Computed values

DFT-r2SCAN predicts that ordered AgNa₀.₅Li₀.₅ZnSe₂ (C222, orthorhombic) has a ΔEf of -0.59 eV/atom.